First-principles data

## alpha-quartz SiO2 (P3221), S on O's site next to Zr on Si's site, in its lowest form at each charge
r2SCAN meta-GGA results
remark: the supercell may bias an open shell's anisotropy; not checked against measurements
∂E^f/∂ε_biax, (001) plane, tensile ε > 0, q = +1, EF = VBM: -111 meV/%
strain sensitivity of the defect formation energy under [100] uniaxial tensile stress, signed minimum over orientations (q = +1, Fermi level at VBM): -100 meV/%
max ∂E_form/∂ε for [100] uniaxial stress, tension positive, maximum taken over orientations, charge state q = +1, εF = VBM: 45 meV/%

## HfZrO4 (Pc), F on O's site next to Sc on Hf's site, an ordered alloy, in its lowest form at each charge
DD-r²SCAN results
remark: the supercell may bias an open shell's anisotropy; not checked against measurements
∂E^f/∂ε_biax, (001) plane, tensile ε > 0, q = -1, EF = VBM: -42 meV/%
dE^f/dε under [100] uniaxial tension, charge state -1, EF = EV: 26 meV/%

## zircon-type HfSiO4, silicon-site phosphorus adjacent to hafnium-site lanthanum, in its lowest form at each charge
HSEsol results
remark: the supercell may bias an open shell's anisotropy; not checked against measurements
∂E^f/∂ε_biax, (001) plane, tensile ε > 0, q = +1, EF = VBM: -309 meV/%
strain sensitivity of the defect formation energy under [100] uniaxial tensile stress, signed minimum over orientations (q = +1, Fermi level at VBM): -170 meV/%
max ∂E_form/∂ε for [100] uniaxial stress, tension positive, maximum taken over orientations, charge state q = +1, εF = VBM: -122 meV/%

## CaF2 (Fm-3m), Y on Ca's site next to a vacancy of Ca, in its lowest form at each charge
r2SCAN meta-GGA results
remark: the supercell may bias an open shell's anisotropy; not checked against measurements
minimum dE_f/dε over defect orientations for biaxial tensile strain in the (001) plane, charge state 0: -98 meV/%
biaxial strain coefficient of the defect formation energy ((001) plane, tensile positive), highest value over all orientations, charge state 0: -10 meV/%
strain derivative of the defect formation energy for uniaxial stress along [110] (tensile strain positive), charge state 0, minimum over defect orientations: -28 meV/%
strain derivative of the defect formation energy for uniaxial stress along [110] (tensile strain positive), charge state 0, maximum over defect orientations: -2 meV/%